According to rev-vdW-DF2, *CH2CH + *O → *CH2C + *OH on Rh(100) (remark: this method missed its lab check) has a barrier height from the separately adsorbed reactants of 0.95 eV.
At the RPBE//rev-vdW-DF2 level, the reaction Ir(Me-amd)(CO)2* + O* → Ir(CH3NC(CH3)NCH2)(CO)2* + OH* on Ir(111) precovered with 7.4 O per nm² (1.61 nm² cell, Me-amd: N,N'-dimethylacetamidinate) shows a barrier height from the separately adsorbed reactants of 0.56 eV.
According to optB88-vdW//rev-vdW-DF2, the reaction HI* + O* → OH* + I* on Mo(110) precovered with 10.7 O per nm² (slab cell with a surface area of 1.12 nm²) (remark: the same calculation in rev-vdW-DF2 missed its lab check on clean surfaces' barriers; the layer has a lower arrangement that the search missed) has a barrier height from the separately adsorbed reactants of 0.66 eV, an Ea of the reverse step, with the products adsorbed apart as the reference of 1.88 eV and a coverage-induced shift of the transition-state energy from its clean-surface value, both relative to the gas phase of 1.11 eV.